With r²SCAN, we obtain for Be6Al6C3Se5S4 in P2 a bulk elastic modulus of 98 GPa.
With Boltzmann equation in r2SCAN+rVV10, with Zn's mass set to 9, we obtain for ZnBe2Se3 in No. 9 (temperature: 300, grain: 20, mass of: Zn, mass: 9.0) a directionally averaged κL at room temperature from the r2SCAN phonon BTE with one element's mass altered of 48.59 W/mK, a lattice thermal conductivity along the most conductive direction at room temperature (BTE, r2SCAN, atomic mass of one element changed) of 50.46 W/mK, a smallest principal component of the lattice thermal conductivity tensor at room temperature from the Boltzmann transport equation with r²SCAN and a modified mass for one element of 45.49 W/mK, a r2SCAN-BTE phonon thermal conductivity anisotropy factor (highest/lowest direction) at room temperature after changing the atomic mass of one element of 1.11, a κ_lat (avg., isotopically pure, 300 K, r2SCAN-BTE, mass of one element modified) of 72.70 W/mK and a mean phonon Γ/ω at room temperature (r2SCAN BTE, atomic mass of one species altered) of 0.33 %.
With r²SCAN, we obtain for MgIrIn2 in No. 225 a formation energy per atom of -0.15 eV per atom.
With Boltzmann equation in r2SCAN, we obtain for α-NiS (temperature: 300) a mean ratio of phonon line width to phonon frequency at room temperature (DFT-BTE, r2SCAN) of 2.85 % and a fraction of the phonon thermal conductivity carried by interband tunneling at room temperature (r2SCAN BTE) of 2.39 %.
With r2SCAN+rVV10, we obtain for Ag3Sn in No. 221 a net magnetic moment μ of 0.00 Bohr magnetons per atom.
Calculations on Nb5Si3 in No. 140 with r²SCAN yield a transport spin polarization (negative if minority spins dominate) of 0.00 %, a min. plasma freq. over all directions of 3.63 eV, a plasma frequency maximized over polarization directions of 3.74 eV, a product of bulk resistivity and electron mean free path of 18.1 10⁻¹⁶ Ω m², a ρλ along the best axis of 17.2 10⁻¹⁶ Ω m² and a ρλ along the worst axis of 18.6 10⁻¹⁶ Ω m².
With HSE06+D3, we obtain for GaSbTe in No. 166 a volume of 28.9 Å³/atom.
Calculations on Be2GeS4 in No. 121 with r2SCAN+rVV10 yield a computed band gap Eg of 2.37 eV.